a Ge dangling bond (backed by two Si and one Ge) near the interface of SiO2 on relaxed Si0.25Ge0.75(001), 1.4 Å into the Si0.25Ge0.75 from interface 1 by HSE (remark: one site in one model; shallow levels aren't counted) → stable charge with the Fermi level at the VBM of Si0.25Ge0.75 0.00 e, stable charge with the Fermi level at the CBM of Si0.25Ge0.75 -1 e